Calculated properties

## C [Fd-3m], vacancy–vacancy complex (V_C–V_C), total spin moment of 1 μB in the +1 charge state and 2 μB in the 0 charge state
r²SCAN results
remark: the spin is unsure; such energies were too low in their lab check
vertical emission energy for radiative capture of an electron by the defect in charge state +1: 3.59 eV
vertical electron photoionization energy of the defect in charge state 0: 3.82 eV
vertical emission energy for radiative capture of a hole by the defect in charge state 0: 0.54 eV
vertical photoionisation energy for hole release from charge state +1: 0.77 eV

## monoclinic ZrO2 [P21/c], interstitial C, net spin 0 μB at charge +4 and 1 μB at charge +3, in a metastable form at charge +3
HISS results
remark: one charge is never the lowest (negative U); such values missed their lab check
vertical emission energy for radiative capture of an electron by the defect in charge state +4: 0.75 eV
vertical electron photoionization energy of the defect in charge state +3: 4.75 eV

## 3C-SiC [F-43m], Ag on Si's site, net spin 2 μB at charge -1 and 1 μB at charge -2
DD-r2SCAN results
remark: the spin is unsure; such values missed their lab check
vertical emission energy for radiative capture of an electron by the defect in charge state -1: 0.09 eV
vertical electron photoionization energy of the defect in charge state -2: 0.63 eV
vertical emission energy for radiative capture of a hole by the defect in charge state -2: 1.97 eV
vertical photoionisation energy for hole release from charge state -1: 2.51 eV

## baddeleyite-type HfO2, fluorine–titanium complex (F_O–Ti_Hf), O site, CN = 3 (Hf), d_avg = 2.08 Å, M = 1 μB (q = 0), 2 μB (q = -1)
HSE results
remark: the host also self-traps holes; such energies were too low in their lab check
vertical emission energy for radiative capture of a hole by the defect in charge state -1: 3.96 eV